DFT results

According to r2SCAN, HfTaGa6 in P4/mmm has an imaginary part of the dielectric constant due to interband transitions at 3 eV of 34 and an imaginary part of the dielectric constant due to interband transitions at 5 eV of 14.

According to r2SCAN, TaRh6In5 in Cmmm has an imaginary part of the dielectric constant due to interband transitions at 3 eV of 14 and an imaginary part of the dielectric constant due to interband transitions at 5 eV of 8.8.